Calculated properties

Compound; Space group; System; Method; Remark; Phononic part of the thermal conductivity [W/mK]; Isotopically pure lattice thermal conductivity [W/mK]; Phonon thermal conductivity κ_ph in grains of size 100 nm [W/mK]; Phononic thermal diffusivity [mm²/s]; Isochoric heat capacity per unit volume [MJ/(m³ K)]; Specific-heat-weighted anharmonic phonon linewidth in percent of frequency
Mg2SrBaSi2; P4mm; at 300 K; r2SCAN meta-GGA; "metallic, and in good metals electrons carry most of the heat; the lattice part leaves out scattering by electrons, so may be too high"; 3.6; 3.6; 2.3; 2.5; 1.42; 1.7